Task: estimate the r2SCAN meta-GGA result for tetragonal Ti₄MoCu₃ (space group P4/mmm, tetragonal).
Answer: NN Ti–Cu separation 2.66 Å and NN Ti–Mo separation 2.67 Å

Task: estimate the r2SCAN+U result for Ti2NbO6 (space group P-31m).
Answer: Ti-site Vzz 2.37 ×10²¹ V/m², quadrupole asymmetry parameter for titanium 0.63, magnitude of e²qQ/h at the Ti site 14.2 MHz, highest nuclear quadrupole resonance frequency of titanium 2.91 MHz, Nb-site Vzz -1.80 ×10²¹ V/m² and quadrupole asymmetry parameter for niobium 0.07

Q: What does r2SCAN+rVV10 give for monoclinic C₁₄H₉BrN₂ (space group P2₁, monoclinic)?
A: The elastic stiffness C11 is 18.0 GPa, the elastic stiffness C12 is 12.3 GPa, the elastic stiffness C13 is 7.8 GPa, the elastic stiffness C22 is 19.3 GPa, the elastic stiffness C23 is 8.7 GPa and the elastic stiffness C33 is 23.2 GPa.

Q: What does r2SCAN meta-GGA give for orthorhombic NaNb₃O₈ (space group Ibam, orthorhombic)?
A: The conduction-band effective mass is 1.70 mₑ.